Simulation summary

1. rhombohedral arsenic trisulfide [R-3m, #166], temperature: 600, bands: hse06, doping: 21: Boltzmann transport at a constant relaxation time (r2SCAN's bands fitted to HSE06's, with spin-orbit coupling) thermopower at 600 K for electron doping of 10²¹ cm⁻³ within the constant scattering time approximation -110 μV K⁻¹, electron transport effective mass at 600 K and a carrier density of 10²¹ cm⁻³ 0.72 mₑ, Fermi surface complexity factor at an electron concentration of 10²¹ cm⁻³ and 600 K 4.7, peak thermoelectric power factor (PF) for electrons at 600 K with a constant relaxation time of 10 fs 47.4 μW/(cm K²), n-type PF_max (best axis, 600 K, τ = 10 fs) 61.6 μW/(cm K²), peak σS² along the most favorable axis relative to σS² along the least favorable axis at equal n-type doping (600 K) 2.9